CsKScInO4 (P-1) was studied in GGA-PBEsol, where its ΔE_mix vs. P2/m K2ScInO4 and P2/m Cs2ScInO4 equals 20.17 meV atom⁻¹.